rev-vdW-DF2 gives tBuCOOH adsorbed on Ru(0001), with a full layer of H in fcc hollows (coverage 0.99 per nm², intact) (remark: not checked against measurements) an E_slab+ads − E_slab − E_ads,free of -0.42 eV.

r2SCAN+rVV10 gives H2O adsorbed on a free monolayer of WS2 (coverage 0.72 per nm², intact) (remark: not checked against measurements) an E_slab+ads − E_slab − E_ads,free of -0.14 eV.

HSE06-D3//r2SCAN+rVV10 gives HNEt2 adsorbed on Si(100)-(2×1), with one OH and one H on each dimer, and every OH on the same side of the row (coverage 0.85 per nm², intact) (remark: not checked against measurements) an E_slab+ads − E_slab − E_ads,free of -0.94 eV.

r2SCAN+rVV10 predicts that Zr(MeCp)2Me(OMe) adsorbed on hydroxylated α-Al2O3(0001), with 15.3 bridging OH per nm² (coverage 0.73 per nm², intact) (remark: not checked against measurements) has an E_slab+ads − E_slab − E_ads,free of -1.01 eV.

rev-vdW-DF2//r2SCAN+rVV10 predicts that aniline adsorbed on amorphous SiO2 with 2.1 OSiMe3 and 2.1 OH per nm² (coverage 0.69 per nm², intact) (remark: not checked against measurements; distant slab atoms move, so it may depend on the cell's size; one small patch, and a learned potential made the glass; the surface is metastable, as it has a lower form) has an E_slab+ads − E_slab − E_ads,free of -0.72 eV.

optB88-vdW//rev-vdW-DF2 predicts that Al(CH3)2I adsorbed on Al-terminated Al3Ta(110) (remark: the same calculation in rev-vdW-DF2 missed its lab check; some starts fell apart, so it may be short-lived) has a chemisorption or physisorption energy (negative if bound) of -1.58 eV and an E_f (vs. Al(s), CH4(g), HI(g), H2(g)) of -1.51 eV.

rev-vdW-DF2//r2SCAN+rVV10 gives Hf(OEt)4 adsorbed on hydroxylated monoclinic ZrO2(-111), with 4.5 bridging OH per nm² (coverage 0.56 per nm², intact) (remark: not checked against measurements; counts from the monomer, though the vapour can be largely dimers; a bond of the surface opens) an E_slab+ads − E_slab − E_ads,free of -3.64 eV.

rev-vdW-DF2 predicts that Si2H6 adsorbed on F-precovered Ir(111) with 7.8 F atoms per nm² (1.03 nm² cell) (remark: this method missed its lab check on clean surfaces; an adsorbed state may be short-lived; only a state on top of the layer, and a chemisorbed one may have been missed; it may split as it lands) has a chemisorption or physisorption energy (negative if bound) of -0.27 eV.